Simulation summary

With r2SCAN on r2SCAN+rVV10 geometries, we obtain for one CH4 molecule in amorphous SiOCN with 11% H (modelled as Si40O40N18C10H14) (at one cell's lowest site, centred 2.76 Å from the nearest atom of the undisturbed glass, closest contact H to H 2.38 Å) (remark: not checked against measurements; the glass is a bond-switching model) an E_sol (vs. free gas, < 0 if bound) of -0.06 eV.

Calculations on the bcc Mo Σ9 (114)[1-10] symmetrical tilt grain boundary containing F (interstitial solute, N/A = 4.75 nm⁻²) with r2SCAN + Landauer transport (remark: this method missed its lab check on pure metals' clean boundaries) yield an additional specific resistance due to the solute of 0.356 fΩ m², an area-specific resistance of 1.25 fΩ m², an average electron reflection coefficient of 60.5 % and a ballistic Landauer conductance per unit area of 0.4854 ×10¹⁵ S/m².

Calculations on substitutional F at the O site in low-density amorphous InGaZnO4 (ρ = 5.24 g/cm³) (charge +1, as a fluoride ion, with F bonded to Ga at 1.88 Å, Ga at 1.98 Å, Zn at 2.49 Å) with r²SCAN (remark: a learned potential made the glass) yield a maximum harmonic wavenumber ν̃_max of the defect atoms, host held fixed of 440 cm⁻¹ and a Bader partial charge on that fluorine of -0.78 e.

Calculations on an O atom (bonded to H and C; donating an H bond to F) of intact adsorbed acetic acid on fluorinated (-111) facet of m-HfO2 (θ_F = 18.3 nm⁻²) (surface coverage 0.76 nm⁻²) with HSE06 ΔSCF on r2SCAN+rVV10 geometries (remark: its lab check passed, but had no case like this; the surface is metastable, as it has a lower form; a bond of the surface opens) yield an O 1s BE (vs. E_vac of the adsorbate-free surface, one-point calibration to experiment) of 540.72 eV and an O 1s BE shift from the substrate signal of 2.77 eV.

Calculations on the reaction TaCl5 → TaCl4* + Cl* at a full inhibitor layer of butanethiol (bound by BuSH → C4H9* + S* + ½ H2; 2.7 per nm²), less one molecule per cell, on pristine W(110) (1.48 nm² supercell, gas pressure 10 Pa) with transition-state theory on rev-vdW-DF2//r2SCAN+rVV10 (remark: not checked against measurements; an unconfirmed saddle; the inhibitors move aside, over an unknown barrier; the product can fall back, so it assumes a further step that takes 1 s; with estimated vibrations) yield a log10(net TOF / s⁻¹) at 250 °C, without competing reactions of -2.8, a log10(net TOF / s⁻¹) at 400 °C, without competing reactions of -2.2 and a log10(net TOF / s⁻¹) at 550 °C, without competing reactions of -1.8.

Calculations on a substitutional Al impurity next to a substitutional N impurity (Al(Si)–N(Si)) in diamond cubic Si (charge -1, spin 1/2, about Cs symmetry, nucleus: Si with 4 Si at 2.33 to 2.35 Å, 2.33 Å from the atom with the most spin) with r2SCAN on HSE06 geometries yield a net spin within the atom's Voronoi cell of 0.021 electrons.

Calculations on a vertical stack of monolayer WS2 (top) and polar monolayer CuInP2S6 (bottom) ((2×2)/(1×1) heterostructure, polar layer lattice-matched by strain, upon switching its polarization from away from to toward WS2) with rev-vdW-DF2 (remark: not checked against measurements) yield a ΔE/A of -1.46 meV Å⁻², an electrostatic potential step change, top minus bottom vacuum of 0.824 V, a change in the valence band discontinuity ΔEv (WS2 minus polar layer) of -0.373 eV, a variation of the conduction band offset (CBO), taken as WS2 minus the polar layer of -0.450 eV and a variation of the average electric potential at the WS2 atomic positions, measured from the corresponding polar-layer average of 0.397 V.

With PBE0-D3(BJ) on r2SCAN+rVV10 geometries, we obtain for one Ar atom in vitreous HfSiO4 (lowest-energy interstitial site of one cell, centre 3.23 Å from the nearest pristine host atom, shortest contact with the host Ar···O 3.27 Å) (remark: not checked against measurements; a learned potential made the glass) an E_sol (vs. free gas, < 0 if bound) of -0.30 eV.

Calculations on a Ta atom (bonded to 5 F, and to O of the surface) of intact adsorbed TaF5 on (101) face of alpha-cristobalite SiO2 carrying 4.9 hydroxyls per square nanometre as single silanols (surface coverage 0.61 nm⁻²) with r2SCAN+rVV10 yield a shortest Ta–F bond of 1.84 Å, a distance from Ta to its farthest bonded F neighbor of 1.91 Å, an adsorbate–substrate bond distance d(Ta–O) of 2.22 Å and a Δz above the uppermost heavy atom of the adsorbate-free surface of 2.1 Å.

Calculations on a Zr atom (bonded to 4 Br) of gaseous zirconium tetrabromide (ZrBr4) (one molecule in free space) with r2SCAN+rVV10 yield a Zr-Br bond distance of 2.47 Å.

Calculations on the gas-phase dissociative electron attachment e⁻ + SnMe(NMe2)2 → Sn(NMe2)2 + CH3⁻ with PBE0-D3(BJ)//ωB97X-D3(BJ) (remark: not checked against measurements) yield a thermochemical onset at 0 K of 1.06 eV.

With r2SCAN-D4//ωB97X-D3(BJ), we obtain for gaseous AlH(SH) (name: hydrido(sulfanyl)aluminium) (remark: not checked against measurements) an ionization energy without geometry relaxation of 8.08 eV, an adiabatic ionization energy of 7.29 eV, an electron affinity (vertical) of 0.94 eV, an adiabatic EA of 1.35 eV and an anion vertical detachment energy of 1.65 eV.